formula & symmetry & case & functional & remark & result \\
\hline
zircon-type HfSiO4 & - & iron-on-hafnium substitution, spin-polarized, total moment 7 μB at charge state +1 and 6 μB at charge state 0, not the lowest-energy structure but a metastable one at charge state 0 & HSE06 & such values missed their lab check & effective phonon energy ħΩ in charge state +1, along the +1/0 configuration coordinate 26 meV; ΔE_rel at q = 0, initial geometry q = +1 1.37 eV; mean number of phonons emitted (Huang–Rhys factor) on relaxing in charge state 0 from the charge +1 geometry 43; effective phonon energy ħΩ in charge state 0, along the +1/0 configuration coordinate 27 meV; spectral width of the emission at T = 0 K (e⁻ capture, initial q = +1) 0.54 eV \\
Ga1 In1 O4 Zn1 & P2/m, no. 10 & defect pair of a lithium-on-zinc substitution and a tin-on-indium substitution, ordered cation arrangement, at the In site with 6 O nearest neighbours, mean distance 2.19 Å, net magnetization 2 μB in charge state +2 and 1 μB in charge state +1 & DD-r2SCAN & the pair isn't bound at some charges; such values missed their lab check & effective phonon energy ħΩ in charge state +2, along the +2/+1 configuration coordinate 29 meV; ΔE_rel at q = +1, initial geometry q = +2 1.33 eV; mean number of phonons emitted (Huang–Rhys factor) on relaxing in charge state +1 from the charge +2 geometry 36; effective phonon energy ħΩ in charge state +1, along the +2/+1 configuration coordinate 33 meV; spectral width of the emission at T = 0 K (e⁻ capture, initial q = +2) 0.54 eV \\